Computed values

We ran DFT (r2SCAN) on KRbMnF5 (space group Pmmm, orthorhombic) (remark: doubtful: the cell and its end members may not have kept one structure) and found that its alloy formation enthalpy from the P4/mmm parent compounds Rb2MnF5 and K2MnF5 is -0.094 meV per atom.